Simulation summary

Task: estimate the r²SCAN result for orthorhombic HfFeB4 (space group Cmmm, orthorhombic).
Answer: density of electronic states g(E) within roughly 0.4 eV on either side of the Fermi level 0.308 states/eV per atom

Task: estimate the optB88-vdW result for Nb4Pd3Pt9 (space group Cm).
Answer: density of electronic states g(E) within roughly 0.4 eV on either side of the Fermi level 0.584 states/eV per atom

Task: estimate the PBEsol result for monoclinic Y4SnPTe2 (space group P2/m, monoclinic).
Answer: density of electronic states g(E) within roughly 0.4 eV on either side of the Fermi level 0.317 states/eV per atom

Q: What does r2SCAN+rVV10 give for a neutral Ge-on-Sn antisite (GeSn) in monoclinic ordered Sn0.125Ge0.875 (space group C2/m, monoclinic) (cell size N_atoms = 32)?
A: The density of electronic states g(E) within roughly 0.4 eV on either side of the Fermi level is 0.034 states/eV per atom.

Q: What does r²SCAN give for monoclinic VHf2Se2S4 (space group C2/m, monoclinic)?
A: The density of electronic states g(E) within roughly 0.4 eV on either side of the Fermi level is 0.349 states/eV per atom, the near-EF spin polarization is 73.57 % and the largest local magnetic moment (spin contribution) is 1.281 Bohr magnetons.

Task: estimate the PBEsol result for Co substituting for Cr (CoCr) in tetragonal CrPt2Ni (space group P4/mmm, tetragonal) (substitution level 1/8).
Answer: density of electronic states g(E) within roughly 0.4 eV on either side of the Fermi level 1.282 states/eV per atom, near-EF spin polarization 30.78 %, cell spin magnetic moment 21.9 Bohr magnetons and largest local magnetic moment (spin contribution) 2.586 Bohr magnetons

Q: What does optB88-vdW give for a neutral vacancy on the Si sublattice (VSi) (next to 4 Mo, 1 Nb and 5 Si) in tetragonal NbWMo2Si8 (space group I4/mmm, tetragonal) (cell size N_atoms = 24)?
A: The density of electronic states g(E) within roughly 0.4 eV on either side of the Fermi level is 0.393 states/eV per atom.

Task: estimate the r²SCAN result for a neutral vacancy on the vanadium sublattice (v_V) in orthorhombic VCrB2 (space group Amm2, orthorhombic) (cell size N_atoms = 28).
Answer: density of electronic states g(E) within roughly 0.4 eV on either side of the Fermi level 0.399 states/eV per atom

Task: estimate the r²SCAN result for a neutral Nb vacancy in Ti3Nb2 (space group I4/mmm) (25-atom cell).
Answer: density of electronic states g(E) within roughly 0.4 eV on either side of the Fermi level 1.226 states/eV per atom

Q: What does r²SCAN give for C substituting for N (next to 4 Hf and 2 Zr) in Hf2ZrTiN4 (space group P4/mmm) (1 in 16)?
A: The density of electronic states g(E) within roughly 0.4 eV on either side of the Fermi level is 0.375 states/eV per atom.

Q: What does r2SCAN+SOC give for a neutral vacancy on the Ag sublattice (VAg) (next to 2 Zn) in tetragonal Ca2Ag5Zn2 (space group P4/mmm, tetragonal) (cell size N_atoms = 36)?
A: The density of electronic states g(E) within roughly 0.4 eV on either side of the Fermi level is 0.379 states/eV per atom.

Task: estimate the optPBE-vdW result for tetragonal CaMg2Au2 (space group P4/mmm, tetragonal).
Answer: density of electronic states g(E) within roughly 0.4 eV on either side of the Fermi level 0.463 states/eV per atom

Task: estimate the r²SCAN result for Te substituting for S (TeS) in hexagonal Y4SnN2S (space group P-6m2, hexagonal) (substitution level 1/4).
Answer: density of electronic states g(E) within roughly 0.4 eV on either side of the Fermi level 0.325 states/eV per atom

Task: estimate the mBEEF result for a neutral Ru vacancy in K2NbRuO6 (space group Fm-3m) (40-atom cell) (remark: doubtful).
Answer: density of electronic states g(E) within roughly 0.4 eV on either side of the Fermi level 0.480 states/eV per atom

Q: What does r2SCAN+SOC give for a neutral native Ca interstitial (Ca_i) in tetragonal Ca2HfPt7P3 (space group I-4m2, tetragonal) (cell size N_atoms = 26)?
A: The density of electronic states g(E) within roughly 0.4 eV on either side of the Fermi level is 0.332 states/eV per atom.

Q: What does HSE12s give for Bi substituting for Sb (Bi_Sb) in tetragonal TiV5Sb2 (space group P-4m2, tetragonal) (substitution level 1/8)?
A: The density of electronic states g(E) within roughly 0.4 eV on either side of the Fermi level is 0.597 states/eV per atom.

Task: estimate the SCAN+rVV10 result for a neutral Cu vacancy (next to 10 Cu and 2 Rh) in RhCu5 (space group R32) (24-atom cell).
Answer: density of electronic states g(E) within roughly 0.4 eV on either side of the Fermi level 0.519 states/eV per atom

Task: estimate the r2SCAN+SOC result for monoclinic Sn2Ge7C3 (space group Cm, monoclinic).
Answer: density of electronic states g(E) within roughly 0.4 eV on either side of the Fermi level 0.055 states/eV per atom

Q: What does r²SCAN give for rhombohedral Ag4Al3 (space group R3m, rhombohedral) (remark: doubtful)?
A: The density of electronic states g(E) within roughly 0.4 eV on either side of the Fermi level is 0.243 states/eV per atom.

Task: estimate the r²SCAN result for Bi substituting for Zr (site 1 of 2) in Zr3Ti5N8 (space group R-3m) (16.7% Bi).
Answer: density of electronic states g(E) within roughly 0.4 eV on either side of the Fermi level 0.367 states/eV per atom

Task: estimate the HSE06 result for Si substituting for In (SiIn) (14-fold site) in rhombohedral Ca4MgIn3 (space group R-3m, rhombohedral) (substitution level 1/12).
Answer: density of electronic states g(E) within roughly 0.4 eV on either side of the Fermi level 0.367 states/eV per atom

Task: estimate the rVV10 result for 1T-TiSe2.
Answer: density of electronic states g(E) within roughly 0.4 eV on either side of the Fermi level 0.406 states/eV per atom

Task: estimate the PBEsol result for Pt substituting for Au (PtAu) in orthorhombic AuGa (space group Pnma, orthorhombic) (substitution level 1/16).
Answer: density of electronic states g(E) within roughly 0.4 eV on either side of the Fermi level 0.253 states/eV per atom

Task: estimate the HSE03 result for monoclinic RuNi4Si10 (space group C2/m, monoclinic).
Answer: density of electronic states g(E) within roughly 0.4 eV on either side of the Fermi level 0.207 states/eV per atom

Q: What does PBEsol give for orthorhombic Zr4Cu6AlGa (space group Fmm2, orthorhombic)?
A: The density of electronic states g(E) within roughly 0.4 eV on either side of the Fermi level is 0.549 states/eV per atom and the mixing enthalpy with respect to Fmmm Zr2Cu3Ga and Fmmm Zr2Cu3Al is 0.681 meV/atom.

Q: What does vdW-DF-cx give for Cu substituting for Ag (CuAg) in tetragonal AgGa6Sn (space group P4/mmm, tetragonal) (substitution level 1/4)?
A: The density of electronic states g(E) within roughly 0.4 eV on either side of the Fermi level is 0.367 states/eV per atom.

Q: What does r²SCAN give for MgY2Rh (space group P4/mmm)?
A: The density of electronic states g(E) within roughly 0.4 eV on either side of the Fermi level is 0.701 states/eV per atom.

Q: What does LDA (VWN) give for C substituting for N (C_N) (next to 3 Nb and 3 Ta) in trigonal TaNbVN3 (space group P3m1, trigonal) (with 8.33% carbon)?
A: The density of electronic states g(E) within roughly 0.4 eV on either side of the Fermi level is 0.288 states/eV per atom.

Q: What does TPSS give for a neutral vacancy on the Mg sublattice (VMg) (next to 12 Mg) in tetragonal Mg7Al (space group I4/mmm, tetragonal) (cell size N_atoms = 40)?
A: The density of electronic states g(E) within roughly 0.4 eV on either side of the Fermi level is 0.451 states/eV per atom.

Q: What does r2SCAN+D3(BJ)-ATM give for Ru substituting for Hf (6-fold site) in Hf3Ge2 (space group P4/mbm) (1 in 18)?
A: The density of electronic states g(E) within roughly 0.4 eV on either side of the Fermi level is 0.562 states/eV per atom.

Q: What does HSE06 give for Nb substituting for Ti (NbTi) (site 3 of 3) in orthorhombic Ti5B6 (space group Cmmm, orthorhombic) (substitution level 1/20) (remark: doubtful: the average over energy may be far from the value at the Fermi level itself, and can even change the other way)?
A: The density of electronic states g(E) within roughly 0.4 eV on either side of the Fermi level is 0.291 states/eV per atom.

Q: What does r2SCAN+SOC give for W substituting for Sc (WSc) in cubic ScZrRuIr (space group F-43m, cubic) (substitution level 1/8)?
A: The density of electronic states g(E) within roughly 0.4 eV on either side of the Fermi level is 0.567 states/eV per atom.